Computed values

We ran ωB97X-D3(BJ) on the gas-phase oxidative addition MoCl4 + CH3OH → MoH(CH3O)Cl4 and found that its Hirshfeld charge on the Mo in the product is 0.72 e.

We ran ωB97X-D3(BJ) on the bimolecular gas-phase insertion step SiF2 + MoO2Br2 → MoO2(SiBrF2)Br (remark: a species has a lower, rearranged form) and found that its Hirshfeld charge on the Mo in the product is 0.76 e and its Hirshfeld charge on the Si in the product is 0.34 e.

We ran ωB97X-D3(BJ) on the gas-phase addition pathway from MoO2Cl2 + N2H4 to MoO(NH2NH)(OH)Cl2 and found that its Hirshfeld charge on the Mo in the product is 0.82 e.

When the gas-phase addition pathway from MoO2F2 + N2H4 to MoO(NH2NH)(OH)F2 is calculated with ωB97X-D3(BJ), the Hirshfeld charge on the Mo in the product is 0.94 e.